{"compound": "gas-phase reaction Mo(C6H6)(CO)3 → Mo(C6H6)(CO)2 + CO", "method": "a collision-limit estimate on PBE0-D3(BJ) with Lindemann falloff", "remark": "not checked against measurements", "log10 of an upper bound on the rate constant in s⁻¹ (300 °C, in 100 Pa of N2)": -2.7}
{"compound": "the gas-phase reaction Ru(C6H6)(chd) → Ru(chd) + C6H6", "system": "chd: 1,3-cyclohexadiene", "method": "a collision-limit estimate on ωB97M-V//PBE0-D3(BJ) with Lindemann falloff", "remark": "not checked against measurements; unsure, as CCSD(T) disagrees", "log10 of an upper bound on the rate constant in s⁻¹ (300 °C, in 100 Pa of N2)": -8.3}
{"compound": "gas-phase reaction W(C6H6)2 → W(C6H6) + C6H6", "method": "a collision-limit estimate on r2SCAN-D4//PBE0-D3(BJ) with Lindemann falloff", "remark": "not checked against measurements; a ground state's spin is unsure; the products need a change of spin", "log10 of an upper bound on the rate constant in s⁻¹ (300 °C, in 100 Pa of N2)": -15.1}
{"compound": "the gas-phase reaction Si2H6 → SiH3SiH2 + H", "method": "a collision-limit estimate on CCSD(T)//PBE0-D3(BJ) with Lindemann falloff", "remark": "not checked against measurements", "log10 of an upper bound on the rate constant in s⁻¹ (300 °C, in 100 Pa of N2)": -16.3}
{"compound": "gas-phase reaction CH2CHCHCO → CH2CHCH + CO", "method": "a collision-limit estimate on r2SCAN-D4//PBE0-D3(BJ) with Lindemann falloff", "remark": "not checked against measurements; a species has a lower, rearranged form; the products need a change of spin", "log10 of an upper bound on the rate constant in s⁻¹ (300 °C, in 100 Pa of N2)": -7.7}
{"compound": "the gas-phase reaction Hf(CH3O)(MeCp)2(CH3) → Hf(CH3O)(MeCp)(CH3) + MeCp", "method": "a collision-limit estimate on PBE0-D3(BJ) with Lindemann falloff", "remark": "not checked against measurements", "log10 of an upper bound on the rate constant in s⁻¹ (300 °C, in 100 Pa of N2)": -12.2}
{"compound": "gas-phase reaction CH3N(CH3)CH2CH2NCH2 → CH3N(CH2)CH3 + CH2NCH2", "method": "a collision-limit estimate on ωB97M-V//PBE0-D3(BJ) with Lindemann falloff", "remark": "not checked against measurements", "log10 of an upper bound on the rate constant in s⁻¹ (300 °C, in 100 Pa of N2)": -5.8}
{"compound": "the gas-phase reaction MoOF → MoO + F", "method": "a collision-limit estimate on CCSD(T)//PBE0-D3(BJ) with Lindemann falloff", "remark": "not checked against measurements", "log10 of an upper bound on the rate constant in s⁻¹ (300 °C, in 100 Pa of N2)": -43.2}
{"compound": "the gas-phase reaction AlClF2 → AlClF + F", "method": "a collision-limit estimate on r2SCAN-D4//PBE0-D3(BJ) with Lindemann falloff", "remark": "not checked against measurements", "log10 of an upper bound on the rate constant in s⁻¹ (300 °C, in 100 Pa of N2)": -42.8}
{"compound": "gas-phase reaction SiI3OCH3 → SiI2OCH3 + I", "method": "a collision-limit estimate on ωB97M(2)//PBE0-D3(BJ) with Lindemann falloff", "remark": "not checked against measurements", "log10 of an upper bound on the rate constant in s⁻¹ (300 °C, in 100 Pa of N2)": -9.9}
{"compound": "the gas-phase reaction Al(N(CH3)2)2Cl → Al(N(CH3)2)Cl + N(CH3)2", "method": "a collision-limit estimate on ωB97M-V//PBE0-D3(BJ) with Lindemann falloff", "remark": "not checked against measurements", "log10 of an upper bound on the rate constant in s⁻¹ (300 °C, in 100 Pa of N2)": -15.5}
{"compound": "the gas-phase reaction Al(acac)Cl2 → Al(CH3C(O)CHC(CH2)O)Cl2 + H", "system": "acac: acetylacetonate", "method": "a collision-limit estimate on CCSD(T)//PBE0-D3(BJ) with Lindemann falloff", "remark": "not checked against measurements", "log10 of an upper bound on the rate constant in s⁻¹ (300 °C, in 100 Pa of N2)": -19.0}
{"compound": "gas-phase reaction ZnI2 → ZnI + I", "method": "a collision-limit estimate on ωB97M(2)//PBE0-D3(BJ) with Lindemann falloff", "remark": "not checked against measurements", "log10 of an upper bound on the rate constant in s⁻¹ (300 °C, in 100 Pa of N2)": -17.3}
{"compound": "gas-phase reaction MoO2F2 → MoOF2 + O", "method": "a collision-limit estimate on PBE0-D3(BJ) with Lindemann falloff", "remark": "not checked against measurements", "log10 of an upper bound on the rate constant in s⁻¹ (300 °C, in 100 Pa of N2)": -37.3}
{"compound": "the gas-phase reaction cyclo[CH(CH2CH3)CH2CH2CH2CH2CH2] → cyclo[CH2CH2CH2CH2CH2CH] + C2H5", "method": "a collision-limit estimate on PBE0-D3(BJ) with Lindemann falloff", "remark": "not checked against measurements", "log10 of an upper bound on the rate constant in s⁻¹ (300 °C, in 100 Pa of N2)": -10.9}
{"compound": "gas-phase reaction AlH2(MeCp) → AlH2 + MeCp", "method": "a collision-limit estimate on ωB97M-V//PBE0-D3(BJ) with Lindemann falloff", "remark": "not checked against measurements", "log10 of an upper bound on the rate constant in s⁻¹ (300 °C, in 100 Pa of N2)": -12.2}
{"compound": "the gas-phase reaction SiCl2 → SiCl + Cl", "method": "a collision-limit estimate on CCSD(T)//PBE0-D3(BJ) with Lindemann falloff", "remark": "not checked against measurements", "log10 of an upper bound on the rate constant in s⁻¹ (300 °C, in 100 Pa of N2)": -28.6}
{"compound": "gas-phase reaction Cu(hfac)2 → Cu(CF3C(O)CHCO)(hfac) + CF3", "system": "hfac: hexafluoroacetylacetonate", "method": "a collision-limit estimate on ωB97M(2)//PBE0-D3(BJ) with Lindemann falloff", "remark": "not checked against measurements", "log10 of an upper bound on the rate constant in s⁻¹ (300 °C, in 100 Pa of N2)": -3.4}
{"compound": "gas-phase reaction HI → H + I", "method": "a collision-limit estimate on r2SCAN-D4//PBE0-D3(BJ) with Lindemann falloff", "remark": "not checked against measurements", "log10 of an upper bound on the rate constant in s⁻¹ (300 °C, in 100 Pa of N2)": -19.2}
{"compound": "gas-phase reaction MoOF4 → MoF4 + O", "method": "a collision-limit estimate on ωB97M(2)//PBE0-D3(BJ) with Lindemann falloff", "remark": "not checked against measurements", "log10 of an upper bound on the rate constant in s⁻¹ (300 °C, in 100 Pa of N2)": -35.6}
{"compound": "gas-phase reaction Al(CH2CHCH2)I2 → Al(CH2CHCH2)I + I", "method": "a collision-limit estimate on r2SCAN-D4//PBE0-D3(BJ) with Lindemann falloff", "remark": "not checked against measurements", "log10 of an upper bound on the rate constant in s⁻¹ (300 °C, in 100 Pa of N2)": -11.3}
{"compound": "gas-phase reaction Al(C2H5)2(hfac) → Al(C2H5)2 + hfac", "system": "hfac: hexafluoroacetylacetonate", "method": "a collision-limit estimate on CCSD(T)//PBE0-D3(BJ) with Lindemann falloff", "remark": "not checked against measurements", "log10 of an upper bound on the rate constant in s⁻¹ (300 °C, in 100 Pa of N2)": -31.3}
{"compound": "gas-phase reaction WOCl → WCl + O", "method": "a collision-limit estimate on ωB97M-V//PBE0-D3(BJ) with Lindemann falloff", "remark": "not checked against measurements", "log10 of an upper bound on the rate constant in s⁻¹ (300 °C, in 100 Pa of N2)": -54.4}
{"compound": "gas-phase reaction Al(CH3)Cl2 → Al(CH3)Cl + Cl", "method": "a collision-limit estimate on CCSD(T)//PBE0-D3(BJ) with Lindemann falloff", "remark": "not checked against measurements", "log10 of an upper bound on the rate constant in s⁻¹ (300 °C, in 100 Pa of N2)": -27.8}
{"compound": "gas-phase reaction CHCCHCHCHO → CHCHCCH + HCO", "method": "a collision-limit estimate on ωB97M(2)//PBE0-D3(BJ) with Lindemann falloff", "remark": "not checked against measurements", "log10 of an upper bound on the rate constant in s⁻¹ (300 °C, in 100 Pa of N2)": -18.4}
{"compound": "gas-phase reaction Co(iPr-dad)2 → Co(iPr-dad) + iPr-dad", "system": "iPr-dad: 1,4-diisopropyl-1,4-diazabutadiene", "method": "a collision-limit estimate on ωB97M(2)//PBE0-D3(BJ) with Lindemann falloff", "remark": "not checked against measurements; a ground state's spin is unsure", "log10 of an upper bound on the rate constant in s⁻¹ (300 °C, in 100 Pa of N2)": -5.1}
{"compound": "gas-phase reaction Ru(CH3)Cp(CO)2 → RuCp(CO)2 + CH3", "method": "a collision-limit estimate on ωB97M-V//PBE0-D3(BJ) with Lindemann falloff", "remark": "not checked against measurements", "log10 of an upper bound on the rate constant in s⁻¹ (300 °C, in 100 Pa of N2)": -2.4}
{"compound": "gas-phase reaction CH3CH2CH2N(CH3)CH3 → CH3CH2CH2 + N(CH3)2", "method": "a collision-limit estimate on r2SCAN-D4//PBE0-D3(BJ) with Lindemann falloff", "remark": "not checked against measurements", "log10 of an upper bound on the rate constant in s⁻¹ (300 °C, in 100 Pa of N2)": -5.3}
{"compound": "the gas-phase reaction CH3Cl → CH3 + Cl", "method": "a collision-limit estimate on ωB97M-V//PBE0-D3(BJ) with Lindemann falloff", "remark": "not checked against measurements", "log10 of an upper bound on the rate constant in s⁻¹ (300 °C, in 100 Pa of N2)": -19.2}
{"compound": "gas-phase reaction CH2NH → CHNH + H", "method": "a collision-limit estimate on ωB97M-V//PBE0-D3(BJ) with Lindemann falloff", "remark": "not checked against measurements", "log10 of an upper bound on the rate constant in s⁻¹ (300 °C, in 100 Pa of N2)": -23.3}
{"compound": "the gas-phase reaction SiI3OCH(CH2N(CH3)2)(CH3) → SiI3OCH(CH2NCH3)(CH3) + CH3", "method": "a collision-limit estimate on ωB97M(2)//PBE0-D3(BJ) with Lindemann falloff", "remark": "not checked against measurements; a species has a lower, rearranged form", "log10 of an upper bound on the rate constant in s⁻¹ (300 °C, in 100 Pa of N2)": -9.6}
{"compound": "gas-phase reaction Al(N(CH3)2)2(CH3) → Al(N(CH3)2)2 + CH3", "method": "a collision-limit estimate on CCSD(T)//PBE0-D3(BJ) with Lindemann falloff", "remark": "not checked against measurements", "log10 of an upper bound on the rate constant in s⁻¹ (300 °C, in 100 Pa of N2)": -14.0}